{"formula": "amorphous SiO2 with 4.1×10¹⁴ OH/cm²", "case": "reaction O-H* + HfCl4 → O-HfCl3* + HCl at a full inhibitor layer of pivalic acid (bound by tBuCOOH + OH* → C5H9O2* + H2O; 2.8 per nm²), less one molecule per cell,, 10 Pa gas pressure, 1.45 nm² cell", "xc": "transition-state theory on r2SCAN+rVV10", "remark": "not checked against measurements; one patch of a glass that a learned potential made; the slab has a lower form; with estimated vibrations", "log10 k_des (k_des in s⁻¹) for the gaseous product at 250 °C": 11.9, "decadic logarithm of the reaction probability per incident molecule at 250 °C": 0.0}